First-principles data

## K₂H₂SSe (Pm)
r²SCAN results
density ρ: 2.159 g/cm3
nearest-neighbor distance averaged over all atoms: 1.928 Å
cell parameter a: 4.420 Å
unit-cell parameter b: 5.048 Å
cell parameter along the c axis: 6.715 Å
lattice angle β of the conventional cell: 101.0 deg

## Zn₂LaSi₂ (P4/mmm)
r²SCAN results
density ρ: 5.772 g/cm3
nearest-neighbor distance averaged over all atoms: 2.603 Å
cell parameter a: 4.141 Å
cell parameter along the c axis: 5.465 Å
average distance from the Zn site to its 8 nearest neighbors: 2.762 Å

## ordered Zr₀.₂₅Hf₀.₇₅C (Pmmm)
GGA-PBEsol results
density ρ: 11.34 g/cm3
nearest-neighbor distance averaged over all atoms: 2.306 Å
cell parameter a: 3.269 Å
unit-cell parameter b: 4.623 Å
cell parameter along the c axis: 6.537 Å
average distance from the Hf site to its 6 nearest neighbors: 2.309 Å

## Cs₂Zn₂AsP (C2/m)
HSE results
density ρ: 4.637 g/cm3
nearest-neighbor distance averaged over all atoms: 2.860 Å
cell parameter a: 24.60 Å
unit-cell parameter b: 4.204 Å
cell parameter along the c axis: 7.287 Å
lattice angle β of the conventional cell: 107.2 deg

## Sc₃Bi₂AgSe₈ (R3m)
HSE results
density ρ: 5.543 g/cm3
nearest-neighbor distance averaged over all atoms: 2.703 Å
cell parameter a: 7.994 Å
cell parameter along the c axis: 20.99 Å
average Bi-site bond length (first coordination sphere): 2.887 Å

## HfWTiN₃ (P3̄m1)
r²SCAN results
density ρ: 12.04 g/cm3
nearest-neighbor distance averaged over all atoms: 2.171 Å
cell parameter a: 3.096 Å
cell parameter along the c axis: 15.02 Å
average distance from the W site to its 6 nearest neighbors: 2.185 Å

## ScS (P6̄m2)
r²SCAN results
density ρ: 3.516 g/cm3
nearest-neighbor distance averaged over all atoms: 2.646 Å
cell parameter a: 3.523 Å
cell parameter along the c axis: 3.384 Å
average distance from the S site to its 6 nearest neighbors: 2.646 Å
observed: ScS (NaCl type, Fm-3m): density = 3.66 g/cm³ (298 K)

## V₃Mn₆ZnCd₂ (Cmmm)
r²SCAN results
remark: doubtful
density ρ: 6.938 g/cm3
nearest-neighbor distance averaged over all atoms: 2.650 Å
cell parameter a: 4.448 Å
unit-cell parameter b: 13.34 Å
cell parameter along the c axis: 6.233 Å
mean interatomic distance between zinc and its 14 nearest neighbouring atoms: 2.931 Å

## TaB₂F₈ (C2/m)
r²SCAN+D3(BJ) results
density ρ: 3.916 g/cm3
nearest-neighbor distance averaged over all atoms: 1.456 Å
cell parameter a: 11.90 Å
unit-cell parameter b: 4.900 Å
cell parameter along the c axis: 5.228 Å
lattice angle β of the conventional cell: 99.40 deg

## SnSi5P8 (Pm)
r²SCAN results
remark: doubtful: the cells may differ in a second way, such as a distortion that only some of them made, so their differences needn't come from the stated change
density ρ: 2.646 g/cm3
nearest-neighbor distance averaged over all atoms: 2.249 Å
cell parameter a: 9.852 Å
unit-cell parameter b: 3.610 Å
cell parameter along the c axis: 10.19 Å
lattice angle β of the conventional cell: 118.7 deg

## SC16 GaAs (Pa-3), +1% uniaxial strain along [001]
r²SCAN results
density ρ: 5.663 g/cm3
nearest-neighbor distance averaged over all atoms: 2.415 Å
shortest As–neighbor distance in the first coordination shell: 2.415 Å
maximum first-shell bond length around arsenic: 2.522 Å
average transverse strain: -0.209 %
observed: unstrained GaAs (F-43m): density = 5.34 g/cm³ (single crystal)

## RuPdGe₂ (P4/mmm)
r²SCAN results
density ρ: 10.05 g/cm3
nearest-neighbor distance averaged over all atoms: 2.642 Å
cell parameter a: 3.003 Å
cell parameter along the c axis: 6.465 Å
average distance from the Pd site to its 8 nearest neighbors: 2.724 Å

## In₃P₂ (R3̄m)
r²SCAN results
density ρ: 6.020 g/cm3
nearest-neighbor distance averaged over all atoms: 2.712 Å
cell parameter a: 3.923 Å
cell parameter along the c axis: 25.24 Å
average distance from the P site to its 6 nearest neighbors: 2.737 Å

## Sr₂NiAl₂Ga (P6̄m2)
r²SCAN results
density ρ: 3.911 g/cm3
nearest-neighbor distance averaged over all atoms: 2.776 Å
cell parameter a: 4.275 Å
cell parameter along the c axis: 9.596 Å
average distance from the Ni site to its 3 nearest neighbors: 2.468 Å

## Zr₃Zn₂In (P4/mmm)
r²SCAN results
density ρ: 7.371 g/cm3
nearest-neighbor distance averaged over all atoms: 2.920 Å
cell parameter a: 3.078 Å
cell parameter along the c axis: 12.35 Å
average distance from the Zr site to its 12 nearest neighbors: 3.025 Å

## PbSi₂CGe₂ (Cm)
r²SCAN results
density ρ: 5.711 g/cm3
nearest-neighbor distance averaged over all atoms: 2.207 Å
mean interatomic distance between lead and its 3 nearest neighbouring atoms: 2.368 Å

## Ga₆As₅Sb (P4̄m2)
r²SCAN results
density ρ: 5.338 g/cm3
nearest-neighbor distance averaged over all atoms: 2.478 Å
cell parameter a: 4.065 Å
cell parameter along the c axis: 17.22 Å
average distance from the Ga site to its 4 nearest neighbors: 2.489 Å

## GaAl₅P₆ (Pmm2)
r²SCAN results
density ρ: 2.642 g/cm3
nearest-neighbor distance averaged over all atoms: 2.368 Å
cell parameter a: 3.869 Å
unit-cell parameter b: 11.61 Å
cell parameter along the c axis: 5.464 Å
average distance from the P site to its 4 nearest neighbors: 2.368 Å

## MnPt5Fe2 (I4/mmm)
r²SCAN results
remark: not the ground state
density ρ: 16.25 g/cm3
nearest-neighbor distance averaged over all atoms: 2.731 Å
cell parameter a: 5.531 Å
cell parameter along the c axis: 7.629 Å
average distance from the Mn site to its 12 nearest neighbors: 2.743 Å

## Co₂RuSn (Fm3̄m)
r²SCAN results
density ρ: 10.04 g/cm3
nearest-neighbor distance averaged over all atoms: 2.627 Å
cell parameter a: 6.067 Å
average distance from the Ru site to its 8 nearest neighbors: 2.627 Å

## cubic perovskite RbMgCl₃, under biaxial strain of -0.5% in the (110) plane
r²SCAN results
density ρ: 2.881 g/cm3
nearest-neighbor distance averaged over all atoms: 2.701 Å
shortest Rb–neighbor distance in the first coordination shell: 3.522 Å
maximum first-shell bond length around rubidium: 3.551 Å
lattice strain perpendicular to the (110) planes: 0.326 %
observed: unstrained RbMgCl3 (6H, P63/mmc): density = 2.77 g/cm³ (single crystal)

## HgSnBi2 (I-42d)
r²SCAN results
density ρ: 7.941 g/cm3
nearest-neighbor distance averaged over all atoms: 2.918 Å
cell parameter a: 6.787 Å
cell parameter along the c axis: 13.39 Å
mean interatomic distance between bismuth and its 4 nearest neighbouring atoms: 2.926 Å

## Nb₃Ru (Pm3̄n)
r²SCAN results
density ρ: 9.281 g/cm3
nearest-neighbor distance averaged over all atoms: 2.647 Å
cell parameter a: 5.141 Å
shortest Ru–X distance (X any atom): 2.874 Å

## Hf₂GeSiO₈ (C2/m)
r²SCAN results
density ρ: 7.692 g/cm3
nearest-neighbor distance averaged over all atoms: 1.866 Å
cell parameter a: 9.167 Å
unit-cell parameter b: 6.001 Å
cell parameter along the c axis: 4.598 Å
lattice angle β of the conventional cell: 91.33 deg

## Mn₂GeSiAs₄ (I4̄)
r²SCAN results
remark: not the ground state
density ρ: 4.544 g/cm3
nearest-neighbor distance averaged over all atoms: 2.421 Å
cell parameter a: 5.829 Å
cell parameter along the c axis: 10.98 Å
mean interatomic distance between manganese and its 4 nearest neighbouring atoms: 2.550 Å

## Cs₂Y₂MgCdSe₆ (Amm2)
r²SCAN results
density ρ: 4.563 g/cm3
nearest-neighbor distance averaged over all atoms: 2.813 Å
cell parameter a: 11.17 Å
unit-cell parameter b: 4.266 Å
cell parameter along the c axis: 16.09 Å
average distance from the Cd site to its 4 nearest neighbors: 2.640 Å

## Ti₃Os (Immm)
r²SCAN results
density ρ: 8.793 g/cm3
nearest-neighbor distance averaged over all atoms: 2.629 Å
cell parameter a: 3.110 Å
unit-cell parameter b: 4.469 Å
cell parameter along the c axis: 9.071 Å
average distance from the Os site to its 8 nearest neighbors: 2.660 Å

## Pd₄ZnGaP (P4/mmm)
r²SCAN results
density ρ: 9.523 g/cm3
nearest-neighbor distance averaged over all atoms: 2.526 Å
cell parameter a: 4.027 Å
cell parameter along the c axis: 6.362 Å
average distance from the Zn site to its 12 nearest neighbors: 2.730 Å

## Ga₂Al₃PN₄ (R3m)
r²SCAN results
density ρ: 4.100 g/cm3
nearest-neighbor distance averaged over all atoms: 1.954 Å
cell parameter a: 3.250 Å
cell parameter along the c axis: 40.84 Å
average distance from the N site to its 4 nearest neighbors: 1.958 Å

## ordered Al₀.₅Ga₀.₅ (P6̄m2)
r²SCAN results
density ρ: 4.824 g/cm3
nearest-neighbor distance averaged over all atoms: 2.842 Å
cell parameter a: 2.842 Å
cell parameter along the c axis: 4.759 Å
average distance from the Al site to its 12 nearest neighbors: 2.866 Å

## Rh₂CuZn₃ (Cmmm)
r²SCAN results
density ρ: 9.863 g/cm3
nearest-neighbor distance averaged over all atoms: 2.542 Å
cell parameter a: 4.092 Å
unit-cell parameter b: 12.32 Å
cell parameter along the c axis: 3.108 Å
average distance from the Cu site to its 14 nearest neighbors: 2.733 Å

## Rb₂TaF₄ (Fmmm)
r²SCAN results
density ρ: 5.428 g/cm3
nearest-neighbor distance averaged over all atoms: 2.340 Å
cell parameter a: 5.652 Å
unit-cell parameter b: 6.496 Å
cell parameter along the c axis: 14.26 Å
average distance from the Ta site to its 6 nearest neighbors: 2.149 Å